Simulation summary

perovskite-phase SrHfO$_{3}$ with 2 gadolinium substituted for strontium and 1 strontium vacancy for every 8 formula units, most stable of the arrangements considered, mechanically free, symmetry Pm, pseudocubic a, b, c from shortest to longest
functional: PBEsol on r2SCAN+rVV10 geometries
remark: not checked against measurements
mean Born effective charge Z*$_{aa}$ of Hf: 5.47 e
average Z*$_{bb}$(Hf): 5.62 e
mean hafnium Born dynamical charge along c: 5.70 e
mean Born effective charge Z*$_{aa}$ of O: -2.66 e
average Z*$_{bb}$(O): -2.69 e
mean oxygen Born dynamical charge along c: -2.74 e